First-principles data

When TiWN (P31m) (+2.4% biaxial strain in the (0001) plane) is calculated with LDA, the volume is 12.0 Å³/atom.
When tetragonal zinc indate (I4/mmm) is calculated with MACE-MPA-0 (machine-learned potential), the volume is 12.5 Å³/atom.